DFT results

Pb3Zn2S2Te3 (space group Cm), (010) surface plane, 4.1 Å slab / HISS+SOC / electron affinity 3.72 eV
ordered GeS0.25Se0.5Te0.25 (space group Pm), 2D slab, 1L / r²SCAN+rVV10 / electron affinity 3.29 eV